First-principles data

formula  case  functional  remark  result
regular near-interface Si–Si bond in SiO₂/Si₀.₇₅Ge₀.₂₅(001) (Si₀.₇₅Ge₀.₂₅ pseudomorphic to Si)  1.5 Å into the Si0.75Ge0.25 from interface 1, total charge 0, reaction: Si-Si + H2 → Si-H + H-Si  HSE06 + transition-state theory with a kT/h prefactor  one path at one site in one model; not checked against measurements  log10 of the zero-point-corrected forward rate per second (at 125 °C) 0.0; log10 of the zero-point-corrected forward rate per second (at 400 °C) 5.5; log10 of the zero-point-corrected reverse rate per second (at 125 °C) -3.1; log10 of the zero-point-corrected reverse rate per second (at 400 °C) 3.7
normal Ga–O bond near the Al₂O₃/GaN interface on the (0001) face  0.1 Å into the amorphous Al2O3 from interface 1, the Ga face, (0001), of GaN against Al2O3, total charge 0, reaction: among the atoms of Ga-O + HF, a step that breaks Ga-O, Al-F, O-H and Al-F and forms Ga-F, O-H, O-Al and O-Al  HSE06 + transition-state theory with a kT/h prefactor  one path at one site in one model; a more direct path may be much lower; not checked against measurements  log10 of the zero-point-corrected forward rate per second (at 125 °C) -11.8; log10 of the zero-point-corrected forward rate per second (at 400 °C) -1.5; log10 of the zero-point-corrected reverse rate per second (at 125 °C) 4.0; log10 of the zero-point-corrected reverse rate per second (at 400 °C) 7.9
an O vacancy near the interface of Al-doped HfO2/SiO2 on Si(001)  0.2 Å into the amorphous HfO2 from interface 3, the second interface of SiO2 with HfO2, total charge +1, reaction: H in the O vacancy → the vacancy + H on a nearby anion  HSE06 + transition-state theory with a kT/h prefactor  one path at one site in one model; an end point may not be fully relaxed; more than one step, with one saddle converged; not checked against measurements  log10 of the zero-point-corrected forward rate per second (at 125 °C) -12.5; log10 of the zero-point-corrected forward rate per second (at 400 °C) -1.9
O vacancy close to the o-HfO₂(100)/a-SiO₂ heterointerface  5.0 Å into the amorphous SiO2 from interface 1, total charge +1, reaction: Si-H-Si → Si-Si + H on a nearby anion  r2SCAN + transition-state theory with a kT/h prefactor  one path at one site in one model; may include a change elsewhere in the stack; not checked against measurements  log10 of the zero-point-corrected forward rate per second (at 125 °C) -5.6; log10 of the zero-point-corrected forward rate per second (at 400 °C) 2.2
near-interface Ge dangling-bond defect backed by one Ge and two O in GeO₂ on Ge(001) (model 2)  1.1 Å into the amorphous GeO2 from interface 1, total charge 0, reaction: Ge-H → bare Ge + H on a nearby anion  HISS + transition-state theory with a kT/h prefactor  one path at one site in one model; an end point may not be fully relaxed; not checked against measurements  log10 of the zero-point-corrected forward rate per second (at 125 °C) -3.2; log10 of the zero-point-corrected forward rate per second (at 400 °C) 3.6
•Si≡O3 defect near the interface of SiO₂ on Si-strained Si₀.₅Ge₀.₅(001)  3.6 Å into the amorphous SiO2 from interface 2, total charge 0, reaction: Si-H + H′2 → Si-H′ + HH′  r2SCAN+rVV10 + transition-state theory with a kT/h prefactor  one path at one site in one model; an end point may not be fully relaxed; the same calculation in HSE06 missed its lab check  log10 of the zero-point-corrected forward rate per second (at 125 °C) -16.5; log10 of the zero-point-corrected forward rate per second (at 400 °C) -4.3
a Ge dangling bond (backed by two Ge and one O) near the interface of HfO2 on Ge(001)  0.4 Å into the Ge from interface 2, the lower (001) face of Ge against HfO2, total charge 0, reaction: Ge-H → H in one of that atom's back bonds  r2SCAN + transition-state theory with a kT/h prefactor  one path at one site in one model; not checked against measurements  log10 of the zero-point-corrected forward rate per second (at 125 °C) -4.1; log10 of the zero-point-corrected forward rate per second (at 400 °C) 3.1; log10 of the zero-point-corrected reverse rate per second (at 125 °C) 6.4; log10 of the zero-point-corrected reverse rate per second (at 400 °C) 9.3
pristine Al-O bond near the interface of non-crystalline Al₂O₃ on SnO(001)  0.4 Å into the amorphous Al2O3 from interface 1, total charge 0, reaction: Al-O + H2O → Al-OH + H-O  r2SCAN+rVV10 + transition-state theory with a kT/h prefactor  one path at one site in one model; may include a change elsewhere in the stack; not checked against measurements  log10 of the zero-point-corrected forward rate per second (at 125 °C) 10.1; log10 of the zero-point-corrected forward rate per second (at 400 °C) 11.5; log10 of the zero-point-corrected reverse rate per second (at 125 °C) -1.3; log10 of the zero-point-corrected reverse rate per second (at 400 °C) 4.7
a C dangling bond (backed by three C, a C on a Si site of the top layer) near the interface of SiO2 on the polar faces of 4H-SiC (model 4)  0.9 Å into the 4H-SiC from interface 1, the Si face, (0001), of 4H-SiC against SiO2, total charge 0, reaction: C-Cl + H2O → C-OH + HCl  HISS + transition-state theory with a kT/h prefactor  one path at one site in one model; the bonds that change differ from those named; not checked against measurements  log10 of the zero-point-corrected forward rate per second (at 125 °C) -20.1; log10 of the zero-point-corrected forward rate per second (at 400 °C) -6.4; log10 of the zero-point-corrected reverse rate per second (at 125 °C) -17.3; log10 of the zero-point-corrected reverse rate per second (at 400 °C) -4.8
a Si dangling bond (backed by one Ge, one O and one Si) near the interface of HfO2/SiO2 on Si0.5Ge0.5(001) strained to Si  0.7 Å into the Si0.5Ge0.5 from interface 1, the upper (001) face of Si0.5Ge0.5 against SiO2, total charge +1, reaction: Si-H + H in a bond of the channel → bare Si + H2  HSE06 + transition-state theory with a kT/h prefactor  one path at one site in one model; this method missed its lab check  log10 of the zero-point-corrected forward rate per second (at 125 °C) 3.7; log10 of the zero-point-corrected forward rate per second (at 400 °C) 7.7; log10 of the zero-point-corrected reverse rate per second (at 125 °C) 3.7; log10 of the zero-point-corrected reverse rate per second (at 400 °C) 7.7
Si dangling bond back-bonded to three Si atoms near the SiO₂/Si(001) interface  0.7 Å into the Si from interface 2, total charge -1, reaction: Si-H + H in a bond of the channel → bare Si + H2  HISS + transition-state theory with a kT/h prefactor  one path at one site in one model; the bonds that change differ from those named; the same calculation in HSE06 missed its lab check  log10 of the zero-point-corrected forward rate per second (at 125 °C) 1.2; log10 of the zero-point-corrected forward rate per second (at 400 °C) 6.2; log10 of the zero-point-corrected reverse rate per second (at 125 °C) -1.1; log10 of the zero-point-corrected reverse rate per second (at 400 °C) 4.9
In dangling-bond defect (two In–P back bonds, one In–O) in the interfacial region of Al₂O₃ on In-terminated InP(001)  0.4 Å into the InP from interface 2, the lower cation-terminated (001) face of InP against Al2O3, total charge +1, reaction: In-H + H in a bond of the channel → bare In + H2  HISS + transition-state theory with a kT/h prefactor  one path at one site in one model; the bonds that change differ from those named; the reactants have a lower arrangement; not checked against measurements  log10 of the zero-point-corrected forward rate per second (at 125 °C) 4.1; log10 of the zero-point-corrected forward rate per second (at 400 °C) 7.9
an O dangling bond (backed by two Hf) near the interface of amorphous HfO2 on monolayer WS2  1.5 Å into the amorphous HfO2 from interface 2, total charge 0, reaction: O-H → bare O + H on a nearby anion  r2SCAN+rVV10 + transition-state theory with a kT/h prefactor  one path at one site in one model; not checked against measurements  log10 of the zero-point-corrected forward rate per second (at 125 °C) 8.6; log10 of the zero-point-corrected forward rate per second (at 400 °C) 10.6
an O vacancy near the interface of Al2SiO5 on GaN(0001)  1.1 Å into the amorphous Al2SiO5 from interface 2, the N face, (000-1), of GaN against Al2SiO5, total charge +1, reaction: H in the O vacancy → the vacancy + H on a nearby anion  HISS + transition-state theory with a kT/h prefactor  one path at one site in one model; may include a change elsewhere in the stack; not checked against measurements  log10 of the zero-point-corrected forward rate per second (at 125 °C) -14.8; log10 of the zero-point-corrected forward rate per second (at 400 °C) -3.3; log10 of the zero-point-corrected reverse rate per second (at 125 °C) -10.8; log10 of the zero-point-corrected reverse rate per second (at 400 °C) -0.9
Si DB backed by three N atoms near the interface of Si₃N₄ with the polar faces of Al₀.₂₅Ga₀.₇₅N  1.0 Å into the amorphous Si3N4 from interface 2, the N face, (000-1), of Al0.25Ga0.75N against Si3N4, total charge 0, reaction: Si-H + HCl → Si-Cl + H2  HISS + transition-state theory with a kT/h prefactor  one path at one site in one model; not checked against measurements  log10 of the zero-point-corrected forward rate per second (at 125 °C) 4.0; log10 of the zero-point-corrected forward rate per second (at 400 °C) 7.9; log10 of the zero-point-corrected reverse rate per second (at 125 °C) 2.7; log10 of the zero-point-corrected reverse rate per second (at 400 °C) 7.1
O-vacancy defect near the Al₂O₃–In₀.₅Ga₀.₅As(001) (cation-terminated) interface  2.0 Å into the amorphous Al2O3 from interface 1, the upper cation-terminated (001) face of In0.5Ga0.5As against Al2O3, total charge 0, reaction: the O vacancy + H2 → 2 H on its cations  RPBE + transition-state theory with a kT/h prefactor  one path at one site in one model; not checked against measurements  log10 of the zero-point-corrected forward rate per second (at 125 °C) 4.0; log10 of the zero-point-corrected forward rate per second (at 400 °C) 7.9; log10 of the zero-point-corrected reverse rate per second (at 125 °C) -4.5; log10 of the zero-point-corrected reverse rate per second (at 400 °C) 2.8